Calculated properties

[HSE06 with spin–orbit coupling] phosphorus pentoxide (Fdd2), electrons: S at carrier concentration 1e+18 cm⁻³ and T = 600 K = -504 μV/K, S at carrier concentration 1e+19 cm⁻³ and T = 600 K = -308 μV/K, S at carrier concentration 1e+20 cm⁻³ and T = 600 K = -132 μV/K
[HSE06 with spin–orbit coupling] Y4MgSe7 (Cm), holes: S at carrier concentration 1e+18 cm⁻³ and T = 600 K = 537 μV/K, S at carrier concentration 1e+19 cm⁻³ and T = 600 K = 340 μV/K, S at carrier concentration 1e+20 cm⁻³ and T = 600 K = 160 μV/K, S at carrier concentration 1e+21 cm⁻³ and T = 600 K = 51 μV/K
[r2SCAN with spin–orbit coupling] Ag2B2Se3S (C2), electrons: S at carrier concentration 1e+18 cm⁻³ and T = 600 K = -444 μV/K, S at carrier concentration 1e+19 cm⁻³ and T = 600 K = -252 μV/K, S at carrier concentration 1e+20 cm⁻³ and T = 600 K = -107 μV/K
[HSE06 with spin–orbit coupling] SrAg2SnSe4 (I222), holes: S at carrier concentration 1e+18 cm⁻³ and T = 600 K = 455 μV/K, S at carrier concentration 1e+19 cm⁻³ and T = 600 K = 263 μV/K, S at carrier concentration 1e+20 cm⁻³ and T = 600 K = 101 μV/K
[HSE06 with spin–orbit coupling] La2MoO6 (I41/acd), electrons: S at carrier concentration 1e+18 cm⁻³ and T = 600 K = -720 μV/K, S at carrier concentration 1e+19 cm⁻³ and T = 600 K = -522 μV/K, S at carrier concentration 1e+20 cm⁻³ and T = 600 K = -324 μV/K, S at carrier concentration 1e+21 cm⁻³ and T = 600 K = -130 μV/K
[r2SCAN with spin–orbit coupling] Li7NbO6 (R3), electrons (remark: The electrons are so heavy that they may hop rather than move in bands, which the calculation assumes): S at carrier concentration 1e+18 cm⁻³ and T = 600 K = -839 μV/K, S at carrier concentration 1e+19 cm⁻³ and T = 600 K = -641 μV/K, S at carrier concentration 1e+20 cm⁻³ and T = 600 K = -442 μV/K, S at carrier concentration 1e+21 cm⁻³ and T = 600 K = -244 μV/K
[r2SCAN with spin–orbit coupling] strontium trisulfide (Aea2), electrons: S at carrier concentration 1e+18 cm⁻³ and T = 600 K = -682 μV/K, S at carrier concentration 1e+19 cm⁻³ and T = 600 K = -484 μV/K, S at carrier concentration 1e+20 cm⁻³ and T = 600 K = -291 μV/K, S at carrier concentration 1e+21 cm⁻³ and T = 600 K = -120 μV/K
[r2SCAN with spin–orbit coupling] Ba3Al2S6 (C2/c), holes: S at carrier concentration 1e+18 cm⁻³ and T = 600 K = 677 μV/K, S at carrier concentration 1e+19 cm⁻³ and T = 600 K = 479 μV/K, S at carrier concentration 1e+20 cm⁻³ and T = 600 K = 284 μV/K, S at carrier concentration 1e+21 cm⁻³ and T = 600 K = 110 μV/K
[HSE06 with spin–orbit coupling] lead sesquioxide (Cmcm), electrons: S at carrier concentration 1e+18 cm⁻³ and T = 600 K = -485 μV/K, S at carrier concentration 1e+19 cm⁻³ and T = 600 K = -290 μV/K, S at carrier concentration 1e+20 cm⁻³ and T = 600 K = -120 μV/K
[HSE06 with spin–orbit coupling] Ba5PtSe4 (I4/mmm), electrons: S at carrier concentration 1e+18 cm⁻³ and T = 600 K = -524 μV/K, S at carrier concentration 1e+19 cm⁻³ and T = 600 K = -326 μV/K, S at carrier concentration 1e+20 cm⁻³ and T = 600 K = -132 μV/K
[HSE06 with spin–orbit coupling] Cu2TiTe3 (C2/m), electrons: S at carrier concentration 1e+18 cm⁻³ and T = 600 K = -8 μV/K, S at carrier concentration 1e+19 cm⁻³ and T = 600 K = -290 μV/K, S at carrier concentration 1e+20 cm⁻³ and T = 600 K = -221 μV/K, S at carrier concentration 1e+21 cm⁻³ and T = 600 K = -52 μV/K
[r2SCAN with spin–orbit coupling] BaSr4O5 (C2/m), holes: S at carrier concentration 1e+18 cm⁻³ and T = 600 K = 821 μV/K, S at carrier concentration 1e+19 cm⁻³ and T = 600 K = 623 μV/K, S at carrier concentration 1e+20 cm⁻³ and T = 600 K = 425 μV/K, S at carrier concentration 1e+21 cm⁻³ and T = 600 K = 234 μV/K
[r2SCAN with spin–orbit coupling] wurtz-kesterite Li2ZnSnS4, electrons: S at carrier concentration 1e+18 cm⁻³ and T = 600 K = -524 μV/K, S at carrier concentration 1e+19 cm⁻³ and T = 600 K = -331 μV/K, S at carrier concentration 1e+20 cm⁻³ and T = 600 K = -179 μV/K, S at carrier concentration 1e+21 cm⁻³ and T = 600 K = -100 μV/K
[r2SCAN with spin–orbit coupling] Rb2SeCl6 (Fm-3m), electrons: S at carrier concentration 1e+18 cm⁻³ and T = 600 K = -628 μV/K, S at carrier concentration 1e+19 cm⁻³ and T = 600 K = -430 μV/K, S at carrier concentration 1e+20 cm⁻³ and T = 600 K = -238 μV/K, S at carrier concentration 1e+21 cm⁻³ and T = 600 K = -78 μV/K
[HSE06 with spin–orbit coupling] disilicon dinitride oxide (Cmc21), holes: S at carrier concentration 1e+18 cm⁻³ and T = 600 K = 730 μV/K, S at carrier concentration 1e+19 cm⁻³ and T = 600 K = 532 μV/K, S at carrier concentration 1e+20 cm⁻³ and T = 600 K = 337 μV/K, S at carrier concentration 1e+21 cm⁻³ and T = 600 K = 160 μV/K
[HSE06 with spin–orbit coupling] Ag2ZnSiTe4 (I-4), holes: S at carrier concentration 1e+18 cm⁻³ and T = 600 K = 532 μV/K, S at carrier concentration 1e+19 cm⁻³ and T = 600 K = 340 μV/K, S at carrier concentration 1e+20 cm⁻³ and T = 600 K = 177 μV/K, S at carrier concentration 1e+21 cm⁻³ and T = 600 K = 68 μV/K
[r2SCAN with spin–orbit coupling] Sr3Ga2N4 (Pnna), electrons: S at carrier concentration 1e+18 cm⁻³ and T = 600 K = -421 μV/K, S at carrier concentration 1e+19 cm⁻³ and T = 600 K = -229 μV/K, S at carrier concentration 1e+20 cm⁻³ and T = 600 K = -80 μV/K
[r2SCAN with spin–orbit coupling] Sr4AsNTe (Cmcm), electrons (remark: The undoped crystal's own electrons and holes change the coefficient by 10 μV/K or more up to 10¹⁸ per cm³ at 900 K, and the second set's often at heavier doping and lower temperature too. Those values hang on the gap, and on giving electrons and holes the same relaxation time. r2SCAN usually makes a gap too narrow. HSE06 gives these bands a gap of 1.13 eV): S at carrier concentration 1e+18 cm⁻³ and T = 600 K = -458 μV/K, S at carrier concentration 1e+19 cm⁻³ and T = 600 K = -268 μV/K, S at carrier concentration 1e+20 cm⁻³ and T = 600 K = -105 μV/K
[r2SCAN with spin–orbit coupling] Rb2SnAs2 (Ibam), electrons: S at carrier concentration 1e+18 cm⁻³ and T = 600 K = -678 μV/K, S at carrier concentration 1e+19 cm⁻³ and T = 600 K = -483 μV/K, S at carrier concentration 1e+20 cm⁻³ and T = 600 K = -305 μV/K, S at carrier concentration 1e+21 cm⁻³ and T = 600 K = -145 μV/K
[r2SCAN with spin–orbit coupling] kesterite-type Ag2ZnGeS4, holes: S at carrier concentration 1e+18 cm⁻³ and T = 600 K = 743 μV/K, S at carrier concentration 1e+19 cm⁻³ and T = 600 K = 545 μV/K, S at carrier concentration 1e+20 cm⁻³ and T = 600 K = 350 μV/K, S at carrier concentration 1e+21 cm⁻³ and T = 600 K = 169 μV/K
[HSE06 with spin–orbit coupling] Ca3ZnO4 (Pmn21), electrons: S at carrier concentration 1e+18 cm⁻³ and T = 600 K = -472 μV/K, S at carrier concentration 1e+19 cm⁻³ and T = 600 K = -278 μV/K, S at carrier concentration 1e+20 cm⁻³ and T = 600 K = -109 μV/K
[HSE06 with spin–orbit coupling] CoAuS2 (P63/mmc), electrons: S at carrier concentration 1e+18 cm⁻³ and T = 600 K = -723 μV/K, S at carrier concentration 1e+19 cm⁻³ and T = 600 K = -525 μV/K, S at carrier concentration 1e+20 cm⁻³ and T = 600 K = -329 μV/K, S at carrier concentration 1e+21 cm⁻³ and T = 600 K = -151 μV/K
[r2SCAN with spin–orbit coupling] lead metavanadate (C2/m), electrons (remark: The electrons are so heavy that they may hop rather than move in bands, which the calculation assumes): S at carrier concentration 1e+18 cm⁻³ and T = 600 K = -844 μV/K, S at carrier concentration 1e+19 cm⁻³ and T = 600 K = -646 μV/K, S at carrier concentration 1e+20 cm⁻³ and T = 600 K = -447 μV/K, S at carrier concentration 1e+21 cm⁻³ and T = 600 K = -246 μV/K
[HSE06 with spin–orbit coupling] NaBaBi (P-62m), holes: S at carrier concentration 1e+18 cm⁻³ and T = 600 K = 466 μV/K, S at carrier concentration 1e+19 cm⁻³ and T = 600 K = 304 μV/K, S at carrier concentration 1e+20 cm⁻³ and T = 600 K = 157 μV/K, S at carrier concentration 1e+21 cm⁻³ and T = 600 K = 62 μV/K
[r2SCAN with spin–orbit coupling] BaGe7P12 (R-3), electrons (remark: The undoped crystal's own electrons and holes change the coefficient by 10 μV/K or more up to 10¹⁸ per cm³ at 900 K, and the second set's often at heavier doping and lower temperature too. Those values hang on the gap, and on giving electrons and holes the same relaxation time. r2SCAN usually makes a gap too narrow. HSE06 gives these bands a gap of 1.62 eV): S at carrier concentration 1e+18 cm⁻³ and T = 600 K = -711 μV/K, S at carrier concentration 1e+19 cm⁻³ and T = 600 K = -513 μV/K, S at carrier concentration 1e+20 cm⁻³ and T = 600 K = -314 μV/K, S at carrier concentration 1e+21 cm⁻³ and T = 600 K = -115 μV/K
[r2SCAN with spin–orbit coupling] LaBiO3 (R3c), holes: S at carrier concentration 1e+18 cm⁻³ and T = 600 K = 830 μV/K, S at carrier concentration 1e+19 cm⁻³ and T = 600 K = 631 μV/K, S at carrier concentration 1e+20 cm⁻³ and T = 600 K = 433 μV/K, S at carrier concentration 1e+21 cm⁻³ and T = 600 K = 238 μV/K
[r2SCAN with spin–orbit coupling] K2CdP2O7 (C2/c), holes: S at carrier concentration 1e+18 cm⁻³ and T = 600 K = 757 μV/K, S at carrier concentration 1e+19 cm⁻³ and T = 600 K = 559 μV/K, S at carrier concentration 1e+20 cm⁻³ and T = 600 K = 363 μV/K, S at carrier concentration 1e+21 cm⁻³ and T = 600 K = 183 μV/K
[r2SCAN with spin–orbit coupling] cubic double perovskite Sr2CaWO6, holes: S at carrier concentration 1e+18 cm⁻³ and T = 600 K = 821 μV/K, S at carrier concentration 1e+19 cm⁻³ and T = 600 K = 622 μV/K, S at carrier concentration 1e+20 cm⁻³ and T = 600 K = 424 μV/K, S at carrier concentration 1e+21 cm⁻³ and T = 600 K = 228 μV/K
[r2SCAN with spin–orbit coupling] NiSi3P4 (I-42m), holes (remark: The undoped crystal's own electrons and holes change the coefficient by 10 μV/K or more up to 10¹⁹ per cm³ at 600 K and up to 10²⁰ at 900 K, and the second set's often at heavier doping and lower temperature too. Those values hang on the gap, and on giving electrons and holes the same relaxation time. r2SCAN usually makes a gap too narrow. HSE06 gives these bands a gap of 0.90 eV): S at carrier concentration 1e+18 cm⁻³ and T = 600 K = 196 μV/K, S at carrier concentration 1e+19 cm⁻³ and T = 600 K = 414 μV/K, S at carrier concentration 1e+20 cm⁻³ and T = 600 K = 255 μV/K, S at carrier concentration 1e+21 cm⁻³ and T = 600 K = 120 μV/K
[HSE06 with spin–orbit coupling] In4AsP3 (Amm2), electrons: S at carrier concentration 1e+18 cm⁻³ and T = 600 K = -257 μV/K, S at carrier concentration 1e+19 cm⁻³ and T = 600 K = -101 μV/K
[HSE06 with spin–orbit coupling] MgZn3Se4 (I-42m), electrons: S at carrier concentration 1e+18 cm⁻³ and T = 600 K = -346 μV/K, S at carrier concentration 1e+19 cm⁻³ and T = 600 K = -163 μV/K, S at carrier concentration 1e+20 cm⁻³ and T = 600 K = -49 μV/K
[r2SCAN with spin–orbit coupling] SrGa2Se4 (Cccm), holes: S at carrier concentration 1e+18 cm⁻³ and T = 600 K = 689 μV/K, S at carrier concentration 1e+19 cm⁻³ and T = 600 K = 491 μV/K, S at carrier concentration 1e+20 cm⁻³ and T = 600 K = 294 μV/K, S at carrier concentration 1e+21 cm⁻³ and T = 600 K = 108 μV/K